Computed values

* amorphous InGaZnO4 of low density (4.75 g/cm³), O atom (neighbours Ga at 1.83 Å (which has 3 O), In at 2.12 Å (5 O), In at 2.14 Å (6 O); 2.92 Å from the defect) at an O vacancy holding one H (charge 0; as H on metal; the missing O was bonded to 2 Ga and 1 Zn; nearest metals Zn at 1.7 Å, Ga at 1.7 Å, Ga at 2.7 Å, Ga at 3.6 Å and In at 3.8 Å): r²SCAN (remark: not checked against measurements; a learned potential made the glass; it may ionize in a larger cell; this form is never the stable one in HSE06) ¹⁷O isotropic hfcc -63.4 MHz, smallest-magnitude principal value of the ¹⁷O hyperfine tensor -55.3 MHz, ¹⁷O hyperfine principal value (intermediate in magnitude) -55.7 MHz, largest-magnitude principal value of the ¹⁷O hyperfine tensor -79.3 MHz